DFT results

| crystal | symmetry | method | result |
|---|---|---|---|
| PbSnCl4 | P21/m | r²SCAN+rVV10 | lowest zone-centre optical mode frequency -18 1/cm; maximum zone-center phonon frequency with LO-TO splitting 253 1/cm |
| orthorhombic LuSBr | #59 | r²SCAN+rVV10 | lowest zone-centre optical mode frequency 54 1/cm; maximum zone-center phonon frequency with LO-TO splitting 348 1/cm; lowest principal value of static εr 5.19 |
| tetragonal K3SiF7 | #127 | r²SCAN+rVV10 | lowest zone-centre optical mode frequency 37 1/cm; maximum zone-center phonon frequency with LO-TO splitting 805 1/cm |
| rhombohedral Au3AsSe3 | #161 | r²SCAN+rVV10 | lowest zone-centre optical mode frequency 28 1/cm; maximum zone-center phonon frequency with LO-TO splitting 248 1/cm |
| tetragonal Sr2H2IBr | #99 | r²SCAN+rVV10 | lowest zone-centre optical mode frequency 74 1/cm; maximum zone-center phonon frequency with LO-TO splitting 1024 1/cm; mean infrared-active phonon frequency 109 1/cm |
| cubic PtZr3 | #223 | r²SCAN+rVV10 | lowest zone-centre optical mode frequency 95 1/cm; highest zone-centre vibrational wavenumber excluding the longitudinal-optical (LO) shift 238 1/cm |
| orthorhombic PbS | #63 | r²SCAN+rVV10 | lowest zone-centre optical mode frequency 26 1/cm; maximum zone-center phonon frequency with LO-TO splitting 269 1/cm; mean infrared-active phonon frequency 27 1/cm |
| tetragonal PbBrF | #129 | r²SCAN+rVV10 | lowest zone-centre optical mode frequency 44 1/cm; maximum zone-center phonon frequency with LO-TO splitting 346 1/cm; lowest principal value of static εr 21.36 |
| trigonal ZrPtSe4 | #164 | r²SCAN+rVV10 | lowest zone-centre optical mode frequency 27 1/cm; maximum zone-center phonon frequency with LO-TO splitting 271 1/cm |
| tetragonal PdK2I4 | #123 | r²SCAN+rVV10 | lowest zone-centre optical mode frequency 38 1/cm; maximum zone-center phonon frequency with LO-TO splitting 207 1/cm |
| KLaTe2 | R-3m | r²SCAN+rVV10 | lowest zone-centre optical mode frequency 89 1/cm; maximum zone-center phonon frequency with LO-TO splitting 165 1/cm |
| monoclinic Rb2GeIBr3 | #8 | r²SCAN+rVV10 | lowest zone-centre optical mode frequency 33 1/cm; maximum zone-center phonon frequency with LO-TO splitting 180 1/cm; mean infrared-active phonon frequency 59 1/cm |
| monoclinic BiTeCl | #11 | r²SCAN+rVV10 | lowest zone-centre optical mode frequency 36 1/cm; maximum zone-center phonon frequency with LO-TO splitting 193 1/cm |
| cubic IrCa2H6 | #225 | DFT (PBEsol) | lowest zone-centre optical mode frequency 165 1/cm; highest zone-centre vibrational wavenumber excluding the longitudinal-optical (LO) shift 1790 1/cm; vibrational frequency of hydrogen moving in phase with its own copies 1133 1/cm |
| LaOBr | P4/nmm | r²SCAN+rVV10 | lowest zone-centre optical mode frequency 96 1/cm; maximum zone-center phonon frequency with LO-TO splitting 530 1/cm; lowest principal value of static εr 11.11 |
| tetragonal GaInPdTe4 | #82 | r²SCAN+rVV10 | lowest zone-centre optical mode frequency 51 1/cm; maximum zone-center phonon frequency with LO-TO splitting 218 1/cm |
| monoclinic Mg2Ba2SeS3 | #8 | r²SCAN+rVV10 | lowest zone-centre optical mode frequency 39 1/cm; maximum zone-center phonon frequency with LO-TO splitting 438 1/cm; mean infrared-active phonon frequency 54 1/cm |
| orthorhombic GaI | #63 | r²SCAN+rVV10 | lowest zone-centre optical mode frequency 15 1/cm; maximum zone-center phonon frequency with LO-TO splitting 130 1/cm; mean infrared-active phonon frequency 30 1/cm |
| monoclinic KI2O5F | #4 | r²SCAN+rVV10 | lowest zone-centre optical mode frequency 49 1/cm; maximum zone-center phonon frequency with LO-TO splitting 875 1/cm; mean infrared-active phonon frequency 128 1/cm |
| hexagonal BaNaP | #194 | r²SCAN+rVV10 | lowest zone-centre optical mode frequency -31 1/cm; maximum zone-center phonon frequency with LO-TO splitting 306 1/cm |
| orthorhombic CdSrBaSb2 | #36 | r²SCAN+rVV10 | lowest zone-centre optical mode frequency 51 1/cm; maximum zone-center phonon frequency with LO-TO splitting 165 1/cm |
| orthorhombic ZrScSi4 | #38 | r2SCAN meta-GGA | lowest zone-centre optical mode frequency 174 1/cm; highest zone-centre vibrational wavenumber excluding the longitudinal-optical (LO) shift 454 1/cm |
| orthorhombic PdRb2As2 | #63 | r²SCAN+rVV10 | lowest zone-centre optical mode frequency 47 1/cm; maximum zone-center phonon frequency with LO-TO splitting 288 1/cm |
| rhombohedral IrNa3F6 | #148 | r²SCAN+rVV10 | lowest zone-centre optical mode frequency 106 1/cm; maximum zone-center phonon frequency with LO-TO splitting 571 1/cm |